monoclinic HgPb<sub>2</sub>Sn<sub>2</sub>Te<sub>5</sub> (space group Cm) | PBEsol | enthalpy of formation -0.26 eV per atom